Calculations on Al$_5$Mg$_3$Ba$_4$ (P6$_3$/mmc, #194) with r²SCAN+rVV10 yield a net magnetic moment of 0.00 μB/atom.